{"compound": "LaZnAl(001) surface", "space_group": "Pnma, #62", "system": "11.2 Å film", "method": "r2SCAN", "D(E) averaged from about 0.2 eV below to about 0.2 eV above EF [states/eV per atom]": 0.593}
{"compound": "CsLiCdTe2", "space_group": "I-4m2, #119", "method": "r2SCAN", "c33 [GPa]": 29.27, "c44 [GPa]": 10.62, "Poisson's ratio (Voigt–Reuss–Hill average)": 0.247, "polycrystalline P-wave velocity [km s⁻¹]": 2.696, "transverse wave speed cT in a polycrystalline solid [km s⁻¹]": 1.563, "Debye temperature (elastic) [K]": 158.7}
{"compound": "HfTiCr4", "space_group": "F-43m, #216", "system": "neutral Cr antisite on the Hf site, 24-atom cell", "method": "r2SCAN", "average nearest-neighbor outward relaxation at the defect site [Å]": -0.037, "greatest distance moved by any host atom [Å]": 0.040}
{"compound": "Sr2Zn3Ga4Si", "space_group": "P-4m2, #115", "system": "neutral interstitial Si, 30-atom cell, from the pure elements", "method": "optPBE-vdW", "remark": "doubtful: it includes the strain energy of another functional's geometry", "E_f [eV]": 2.71}
{"compound": "Mo2RuTe4(100) surface", "space_group": "P-1, #2", "system": "13.8 Å film", "method": "SCAN+rVV10", "electron affinity [eV]": 4.40}
{"compound": "Sn2S3", "space_group": "P2_1/m, #11", "system": "two-dimensional (2D) nanosheet, 1 layer", "method": "rVV10", "electron affinity [eV]": 4.87, "expt.": "Sn2S3 (Pnma): electron affinity 3.56 eV (single crystal, 300 K, XPS and IPES)"}
{"compound": "Ti2Zr2Se7Te", "space_group": "Pm, #6", "method": "HSE06", "computed VBM–CBM gap [eV]": 0.00}
{"compound": "Fe5Al8", "space_group": "I-43m, #217", "system": "Au on the Al site (12-fold site), 1 in 16", "method": "PBEsol", "lattice parameter a [Å]": 8.763, "⟨dNN⟩ (dopant site, 12-fold coordination) [Å]": 2.638, "change in cell volume per atom [%]": 1.292}
{"compound": "Mn2Co(001) surface", "space_group": "I4_1/amd, #141", "system": "5.2 Å film", "method": "PBEsol+DMFT", "remark": "not the ground state", "maximum long-time d-shell magnetic moment in the paramagnetic phase [μ_B]": 2.982, "highest instantaneous on-site magnetic moment of the d electrons [μ_B]": 3.312}
{"compound": "HRhS2", "system": "two-dimensional (2D) nanosheet", "method": "r2SCAN", "electron affinity [eV]": 4.85}
{"compound": "La2AuCu", "system": "(110) film, about 8 Å thick (on the ordered crystal's own axes), with Hg for the outermost Au", "method": "r2SCAN", "D(E) averaged from about 0.2 eV below to about 0.2 eV above EF [states/eV per atom]": 0.793}
{"compound": "Zr2Ti2CrN5", "space_group": "R3m, #160", "system": "neutral Zr vacancy defect (site 1 of 2), 40-atom cell", "method": "r2SCAN", "average nearest-neighbor outward relaxation at the defect site [Å]": 0.059, "greatest distance moved by any host atom [Å]": 0.094}
{"compound": "Ba2SeTe", "space_group": "Pmmn", "system": "(100) surface, 11.9 Å film", "method": "HSE06", "surface energy per unit area [J/m2]": 0.59}
{"compound": "Rb2CaNiF6", "space_group": "Fm-3m, #225", "system": "neutral Ca antisite on the Rb site, 30-atom cell", "method": "BEEF-vdW", "computed electronic gap between occupied and empty levels [eV]": 0.000}
{"compound": "Ni5Pt4", "space_group": "I4/mmm", "method": "MS-B86bl", "total magnetic moment per atom [μ_B/atom]": 0.60}
{"compound": "Ni4PdAg3", "space_group": "Fmmm, #69", "method": "MACE-MPA-0 (machine-learned potential)", "transverse wave speed cT in a polycrystalline solid [km s⁻¹]": 2.320, "Debye temperature (elastic) [K]": 319.9}